Simulation summary

1. (032) twin in C54 TiSi2, axes labelled shortest to longest as a, b, c: DFT-PBEsol (remark: not checked against measurements) specific grain boundary energy 1.218 J m-2
2. Si28B24N54C8H10 model of amorphous SiBCN with 8 at.% hydrogen, reaction B-C + NH3 → B-NH2 + H-C of one molecule with one B-C bond, at one 1.57 Å bond picked as typical, with the attacked B bonded to 2 N and 1 C, and the leaving C to 2 B and 2 Si at angles of 108°, 113° and 114° to the bond, with the molecule beside it, before it reacts: r²SCAN+rVV10 (remark: the glass is a bond-switching model) net charge on the attacked B by Bader partitioning 2.16 e, partial charge (Bader) on the leaving C -2.67 e, Bader charge of the nitrogen from the molecule -1.45 e, net atomic charge of the transferred H from Bader analysis 0.51 e
3. gaseous SiFClBrI⁻, doublet, anion of: bromochlorofluoroiodosilane: ωB97X-D3(BJ) Br-Si-I bond angle 152 °, Cl-Si-F bond angle 102 °, Cl-Si-I bond angle 101 °, F-Si-I bond angle 96 °
4. a-In2O3 with interstitial H, defect charge -1, H bridging two In at 1.90 and 2.03 Å, H to nearest O 2.45 Å: DFT-r2SCAN (remark: a learned potential made the glass; this method's wavenumbers just missed their lab check) highest harmonic vibrational frequency of H 1399 1/cm, Bader charge of the hydrogen atom -0.48 e
5. initially bare Cu(111), after adsorbing 4.6 N per nm², reaction NH3(g) → N(surface) + 3/2 H2(g), 0.66 nm² cell: rev-vdW-DF2//r²SCAN+rVV10 (remark: r2SCAN+rVV10 missed its lab check; a rebuilt layer, which a real surface needn't reach) average reaction energy from zero to this coverage 1.99 eV
6. Q³ α-cristobalite SiO2(101) surface (4.9 SiOH nm⁻²), band of the Si-O stretch of OH bonded to Si (mixed with the motion of the slab's own bonds; the lower in wavenumber of 2 such; one mode per cell) at the reacting site before the step O-Hf(C5H5)(NMe2)2* → O-HfH(C5H5)(NMe2)* + MeN=CH2 (earlier: HfCp(NMe2)3 binds at O-H and loses NMe2 as HNMe2), slab model with a cell area of 1.6 nm²: rev-vdW-DF2 (remark: not checked against measurements) infrared intensity per cell for polarization perpendicular to the surface 27 km/mol
7. B–O bond cleavage in B(OH)F-OSi(OH)3 (a borosilicate glass cluster model) by HF2⁻ in aqueous solution, 3 added explicit waters, c(etchant) = 1 mol/L, along the associative path: ωB97M-V/C-PCM//B3LYP-D4 (remark: this method missed its lab check; the change with temperature is unreliable) log10 of the per-bond transition state theory rate in s⁻¹ at 80 °C in 1 M etchant 4.9
8. Mg substituted at the Ta position in non-crystalline Ta2N, mean value over the sites sampled: PBEsol on r²SCAN geometries (remark: not checked against measurements; a learned potential made the glass; sites were chosen for an easy hop of the host's atom) attractive interaction energy with a neighbouring Ta vacancy (negative if repulsive) 0.44 eV
9. non-crystalline In–Ga–Zn oxide with [In]:[Ga]:[Zn] = 5:1:6, Zn atom (bonded to 3 O; to 4 O without the defect; 3.43 Å from the defect) at interstitial H (charge -1; as a hydroxyl; nearest metals Zn at 2.4 Å, Ga at 2.5 Å, Zn at 2.6 Å, In at 2.8 Å and In at 3.0 Å): DFT-r2SCAN (remark: such values missed their lab check; a learned potential made the glass; it may ionize in a larger cell; metals trap two of the electrons, and in HSE06 such forms are almost never as stable as charge +1) ⁶⁷Zn quadrupolar coupling constant C_Q 18.0 MHz, ηQ 0.15
10. V_O–N complex near the a-Al2O3/a-InGa3Zn2O8 interface, 1.2 Å into the a-Al2O3 from interface 1: DFT-HSE06 (remark: one site in one model; this method missed its lab check) isotropic part of the 14N hyperfine tensor at the atom with the largest spin, charge state 0 25.5 MHz
11. zinc-blende aluminum phosphide (F-43m, #216), Sb substituting for P: r²SCAN with HSE06 band edges highest stable charge state 1 e, lower limit of the stable charge states 0.00 e
12. gas-phase ion-pair formation e⁻ + SiMe2(NHtBu) → SiMe2⁻ + NHtBu⁺ (rearranged) + e⁻: PBE0-D3(BJ)//ωB97X-D3(BJ) (remark: not checked against measurements) 0 K thermochemical threshold energy 7.65 eV
13. layered hexagonal (held flat) AlN with Sc on 16.7% of the cation sites, with the dopants confined to every second basal plane, stress-free, Al40Sc8N48 cell: HSE06 on r²SCAN+rVV10 geometries (remark: not checked against measurements) energy relative to the wurtzite phase 148.4 meV per formula unit
14. bulk SnO2 (P42/mnm) in which Sb substitutes for 6.25 mol% of the Sn (dopant density 1.7×10²¹ cm⁻³), periodic dopants in charge state q = 0, undoped lattice parameters from r2SCAN, w/o SOC: DFT-r2SCAN (remark: not checked against measurements) doped-to-undoped band velocity ratio at the Fermi surface, corrected for supercell band folding 1, spectral weight retained by the unfolded band at EF 91 %, relative Sb weight in the band's Fermi-surface states 11 %, replaced-atom character of the undoped band at the Fermi surface 3.2 %
15. step in which adsorbed W(CH3)F5 and adsorbed H react to give adsorbed WF5 and adsorbed CH4 on W(110): RPBE//rev-vdW-DF2 (remark: this method puts whole depositions too far uphill) reaction energy at infinite separation of the adsorbed species -1.21 eV
16. amorphous ternary oxide containing gallium and zinc in a mole ratio of 1 to 5, Zn atom (bonded to 4 O; 2.35 Å from the defect) at an O vacancy holding two H (charge +2; as one H on metal and a hydroxyl; the missing O was bonded to 2 Ga and 1 Zn; nearest metals Ga at 1.4 Å, Zn at 1.9 Å, Ga at 2.3 Å, Zn at 3.6 Å and Zn at 3.6 Å): LAK on r²SCAN geometries (remark: such values missed their lab check; a learned potential made the glass; includes a lasting rearrangement of the glass) ⁶⁷Zn quadrupolar coupling constant C_Q -16.8 MHz